Calculated properties

r2SCAN ΔSCF on r2SCAN+rVV10 geometries gives a C atom (in a molecule with no bond to the surface; bonded to 2 H and 2 C; 1.3 Å below the adsorbate-free surface's top heavy atom) of intact adsorbed BuSH on amorphous SiO₂ with 4.1 OH groups/nm² (adsorption density 0.69 nm⁻²) (remark: its lab check passed, but had no case like this; one small patch, and a learned potential made the glass; the surface is metastable, as it has a lower form) a C 1s core-electron binding energy (CEBE) from the adsorbate-free substrate's vacuum level on a scale anchored to one measured line of 289.86 eV.